First-principles data

| formula | symmetry | method | result |
|---|---|---|---|
| YLuSi₂O₇ | C2 | MACE-MPA-0 (machine-learned potential) | Hill shear modulus 63.67 GPa; Hill-averaged Young's modulus 166.1 GPa; highest phonon frequency at q = 0 for the cell used in the calculation 1039 1/cm; mixing energy relative to Lu₂Si₂O₇ and Y₂Si₂O₇ in the C2/m structure -0.733 meV atom⁻¹; polycrystalline Poisson's ratio ν (Hill average) 0.305; vL (polycrystal) 6.737 km s⁻¹ |
| Ge₃Si₃N₈ | P6̄ | PET-OMat-S+D3(BJ) (machine-learned potential) | Hill shear modulus 95.29 GPa; Hill-averaged Young's modulus 247.1 GPa; c11 335.6 GPa; c12 157.2 GPa; c13 95.44 GPa; c33 456.0 GPa |